First-principles data

Within LAK, rhombohedral HfZrRh$_{2}$Sb$_{2}$ [R3m] is found to have a theoretical band-gap energy of 1.36 eV.
CaAgSbO4 [I-4] was studied in HSE06, where its theoretical band-gap energy equals 2.90 eV.
tetragonal LiCuAl$_{2}$S$_{4}$ [I$\bar{4}$] (same cell size and shape as LiCuAl$_{2}$Se$_{4}$) was studied in MS0, where its theoretical band-gap energy equals 2.16 eV.
Experiment gives unstrained InSb (zincblende, F-43m) a band gap of 0.18 eV (298 K). super-Cmcm InSb ([001] axis strained by +2.4%, remaining dimensions unchanged) was studied in HSE06, where its theoretical band-gap energy equals 0.00 eV.